Simulation summary

Ba8MnGe in P4/nmm; DFT (r2SCAN); mean atomic volume: 57.0 Å³/atom
tetragonal Pb<sub>2</sub>TiVO<sub>6</sub> in P4mm, No. 99; r2SCAN+U; mean atomic volume: 13.5 Å³/atom